Compound  Symmetry  Theory  Energy relative to the composition-weighted average of Cs₂SrSn₂Se₄ and Cs₂SrGe₂Se₄ in their C2/m forms [meV per atom]
Cs2SrSnGeSe4  Cm  DFT-PBEsol  -3.901